Calculated properties

Formula; Case; Method; Result
hexagonal gallium(III) nitride; beryllium interstitial adjacent to lithium on the gallium site (Be_i–Li_Ga), charge +1, spin 1/2, about Cs symmetry; HSE06; "net spin on all the Be atoms 0.00 electrons; net spin on all the Ga atoms -0.02 electrons; net spin on all the Li atoms 0.04 electrons; net spin on all the N atoms 0.98 electrons"
cubic diamond (carbon); substitutional beryllium (Be_C), charge 0, spin 1, about Cs symmetry; HSE06; "net spin on all the Be atoms 0.23 electrons; net spin on all the C atoms 1.77 electrons"
4H-silicon carbide; phosphorus on the carbon site adjacent to beryllium on the silicon site (P_C–Be_Si), 4H polytype, charge 0, spin 1/2, on the hexagonal site of Si and the quasi-cubic site of C, about C1 symmetry; HSE06; "net spin on all the Be atoms 0.06 electrons; net spin on all the C atoms 0.59 electrons; net spin on all the P atoms 0.25 electrons; net spin on all the Si atoms 0.09 electrons"